Calculated properties

formula & method & remark & adsorption energy of the last O atoms [eV] & mean O adsorption energy [eV] \\
\hline
O_ads on Ru(0001) covered with one monolayer of Pt and then dosed with 10 L of O2 at 450 K & BEEF-vdW (VASP) & - & -0.30 & -0.25 \\
oxygen on Ru(0001), after 2 L of O2 at 200 K & the mean of r²SCAN and BEEF-vdW & - & -2.26 & -2.53 \\
oxygen on Zr(0001), after 116 L of O2 at 400 K & r²SCAN (VASP) & - & -5.04 & -6.00 \\
O_ads on W(110) covered with one monolayer of Mo and then dosed with 1000 L of O2 at 250 K & r²SCAN (VASP) & - & -3.40 & -3.98 \\
O/Ni(111) system after a total O2 exposure of 30 L at T = 200 K & the mean of r²SCAN and BEEF-vdW & a bulk oxide is more stable & -1.17 & -1.90 \\
oxygen on a monolayer of Pt on Ir(111), after 10 L of O2 at 450 K & the mean of r²SCAN and BEEF-vdW & - & -0.64 & -0.57 \\
O_ads on Pt(111) covered with one monolayer of Rh and then dosed with 30 L of O2 at 200 K & r²SCAN (VASP) & - & -1.77 & -2.28 \\
O/Rh(111) system after a total O2 exposure of 300 L at T = 600 K & the mean of r²SCAN and BEEF-vdW & a bulk oxide is more stable & -0.93 & -1.64 \\
O/Co(0001) system after a total O2 exposure of 30 L at T = 200 K & the mean of r²SCAN and BEEF-vdW & a bulk oxide is more stable & -1.45 & -2.40 \\
O_ads on Pt(111) covered with one monolayer of Pd and then dosed with 100 L of O2 at 300 K & the mean of r²SCAN and BEEF-vdW & a saddle wasn't confirmed & -1.26 & -1.25 \\
O_ads on Ru(0001) covered with one monolayer of Rh and then dosed with 100 L of O2 at 300 K & the mean of r²SCAN and BEEF-vdW & - & -1.68 & -1.76 \\